Calculated properties

Calculations on a Zn atom (bonded to 5 O; 3.47 Å from the defect) at an O vacancy (charge 0; the missing O was bonded to 3 Ga; nearest metals Ga at 1.5 Å, Ga at 1.7 Å, Ga at 2.3 Å, Ga at 3.1 Å and Zn at 3.1 Å) in amorphous In-Ga-Zn oxide (In:Ga:Zn = 1:4:1) with r2SCAN meta-GGA (remark: such values missed their lab check; a learned potential made the glass) yield a QCC C_Q for Zn-67 of -15.4 MHz and an asymmetry parameter η of the electric field gradient tensor of 0.30.
With HSE06 on r2SCAN geometries, we obtain for a Zn atom (bonded to 4 O; 2.10 Å from the defect) at an O vacancy holding one H (charge +1; as H on metal; the missing O was bonded to 1 In, 1 Ga and 1 Zn; nearest metals Ga at 1.8 Å, Zn at 2.1 Å, In at 2.4 Å, Zn at 3.0 Å and Ga at 3.5 Å) in amorphous InGaZnO4 (remark: such values missed their lab check; a learned potential made the glass; includes a lasting rearrangement of the glass) a QCC C_Q for Zn-67 of 21.2 MHz.
With r2SCAN meta-GGA, we obtain for a Zn atom (bonded to 4 O at 1.92 to 2.05 Å) in a-GaZnO (Ga:Zn = 5:1) (defect-free, melt-quenched sample 2) (remark: such values missed their lab check; a learned potential made the glass) a QCC C_Q for Zn-67 of 44.0 MHz and an asymmetry parameter η of the electric field gradient tensor of 0.18.
Calculations on a Zn atom (bonded to 4 O; 3.99 Å from the defect) (the higher in coupling of 2 such) at an O vacancy holding one H (charge -1; as H on metal; the missing O was bonded to 1 In and 3 Zn; nearest metals Zn at 1.5 Å, Zn at 1.7 Å, Zn at 1.8 Å, Zn at 2.6 Å and Zn at 2.9 Å) in a-InZnO (In:Zn = 1:3) with HSE06 on r2SCAN geometries (remark: such values missed their lab check; a learned potential made the glass; metals trap two of the electrons, and in HSE06 such forms are almost never as stable as charge +1) yield a QCC C_Q for Zn-67 of -19.4 MHz.
Calculations on a Zn atom (bonded to 4 O; 3.31 Å from the defect) at an O vacancy holding one H (charge -1; as H on metal; the missing O was bonded to 2 In, 1 Ga and 1 Zn; nearest metals Ga at 2.0 Å, In at 2.2 Å, In at 2.2 Å, Zn at 2.3 Å and In at 3.4 Å) in amorphous In-Ga-Zn oxide (In:Ga:Zn = 5:1:3) with HSE06 on r2SCAN geometries (remark: such values missed their lab check; a learned potential made the glass; it may ionize in a larger cell; metals trap two of the electrons, and in HSE06 such forms are almost never as stable as charge +1; the sign means little, as η is near 1) yield a QCC C_Q for Zn-67 of -16.7 MHz.
With r2SCAN meta-GGA, we obtain for a Zn atom (with a share of the trapped electrons; neighbours O at 1.92, 1.96 and 2.02 Å; nearest metal In at 2.67 Å; 1.98 Å from the defect) at an O vacancy (charge 0; the missing O was bonded to 2 In and 2 Zn; nearest metals In at 2.0 Å, Zn at 2.0 Å, Zn at 2.1 Å, In at 2.4 Å and Zn at 3.4 Å) in a-InZnO (In:Zn = 1:2) (remark: such values missed their lab check; a learned potential made the glass; it may ionize in a larger cell; the sign means little, as η is near 1) a QCC C_Q for Zn-67 of -26.9 MHz and an asymmetry parameter η of the electric field gradient tensor of 0.99.
Calculations on a Zn atom (neighbours O at 1.92, 2.00 and 2.12 Å; H at 1.63 Å; nearest metal Ga at 2.93 Å; 1.64 Å from the defect) at an O vacancy holding one H (charge -1; as H on metal; the missing O was bonded to 1 In, 1 Ga and 2 Zn; nearest metals Zn at 1.6 Å, In at 1.6 Å, Zn at 2.1 Å, Zn at 2.4 Å and Ga at 2.9 Å) in amorphous In-Ga-Zn-O (In:Ga:Zn = 1:1:4) with r2SCAN meta-GGA (remark: such values missed their lab check; a learned potential made the glass; it may ionize in a larger cell; metals trap two of the electrons, and in HSE06 such forms are almost never as stable as charge +1; the sign means little, as η is near 1) yield a QCC C_Q for Zn-67 of 23.9 MHz and an asymmetry parameter η of the electric field gradient tensor of 0.88.
With LAK on r2SCAN geometries, we obtain for a Zn atom (bonded to 5 O at 1.97 to 2.43 Å) in amorphous In-Ga-Zn-O (In:Ga:Zn = 1:3:6) (defect-free, melt-quenched sample 4) (remark: such values missed their lab check; a learned potential made the glass) a QCC C_Q for Zn-67 of 19.6 MHz.
With r2SCAN meta-GGA, we obtain for a Zn atom (bonded to 4 O; 3.45 Å from the defect) at an O vacancy holding one H (charge +1; as H on metal; the missing O was bonded to 2 In and 1 Ga; nearest metals Ga at 1.8 Å, In at 2.2 Å, In at 2.4 Å, Ga at 3.4 Å and Zn at 3.5 Å) in amorphous In-Ga-Zn-O (In:Ga:Zn = 3:1:2) (remark: such values missed their lab check; a learned potential made the glass) a QCC C_Q for Zn-67 of 10.6 MHz and an asymmetry parameter η of the electric field gradient tensor of 0.86.
Calculations on a Zn atom (bonded to 3 O; 3.44 Å from the defect) at interstitial H (charge -1; as H on metal; nearest metals In at 1.8 Å, In at 2.1 Å, Ga at 3.3 Å, Zn at 3.4 Å and In at 3.6 Å) in amorphous In-Ga-Zn-O (In:Ga:Zn = 2:2:1) with HSE06 on r2SCAN geometries (remark: such values missed their lab check; a learned potential made the glass; usually not the lowest form at this charge) yield a QCC C_Q for Zn-67 of 38.8 MHz.
Calculations on a Zn atom (bonded to 4 O at 1.93 to 2.05 Å) (the lower in coupling of 2 such) in amorphous In-Ga-Zn-O (In:Ga:Zn = 1:1:2) (defect-free, melt-quenched sample 5) with LAK on r2SCAN geometries (remark: such values missed their lab check; a learned potential made the glass) yield a QCC C_Q for Zn-67 of -14.7 MHz.
With r2SCAN meta-GGA, we obtain for a Zn atom (bonded to 4 O; 4.00 Å from the defect) at an O vacancy (charge 0; the missing O was bonded to 4 Zn; nearest metals Zn at 1.7 Å, Zn at 1.9 Å, Zn at 2.1 Å, Zn at 2.8 Å and Zn at 2.9 Å) in a-InZnO (In:Zn = 1:5) (remark: such values missed their lab check; a learned potential made the glass; it may ionize in a larger cell) a QCC C_Q for Zn-67 of 15.2 MHz and an asymmetry parameter η of the electric field gradient tensor of 0.84.